Simulation summary

According to r²SCAN+rVV10, atomic H adsorbed on α-cristobalite SiO2(101) with 2.4 OSiMe3 and 2.4 OH per nm² (adsorbate surface density 0.61 × 10¹⁸ m⁻²) (remark: not checked against measurements; one of several forms of this termination; at best metastable, as a reacted form is lower in r2SCAN+rVV10) has an energy of adsorption, negative when adsorption is favorable of -0.12 eV and an Ead referenced to 0.5 H2 of 2.21 eV. According to r²SCAN+rVV10, EtOH adsorbed on Si(100)-(2×1), with one OH and one H on each dimer, and every OH on the same side of the row (coverage 0.85 per nm², intact) (remark: not checked against measurements) has an energy of adsorption, negative when adsorption is favorable of -0.81 eV. At the r²SCAN+rVV10 level, HCl adsorbed on hydroxylated α-Al2O3(0001), with 5.1 terminal OH and 5.1 bridging OH per nm² (coverage 0.73 per nm², intact) (remark: not checked against measurements; at best metastable, as a reacted form is lower in r2SCAN+rVV10) shows an energy of adsorption, negative when adsorption is favorable of -0.23 eV. According to ωB97M-V//r²SCAN+rVV10, Ta(NtBu)(NEt2)3 adsorbed on amorphous HfO2 with 6.7 OH per nm² (coverage 0.42 per nm², intact) (remark: not checked against measurements; one small patch, and a learned potential made the glass; at best metastable, as a reacted form is lower in r2SCAN+rVV10) has an energy of adsorption, negative when adsorption is favorable of -1.59 eV.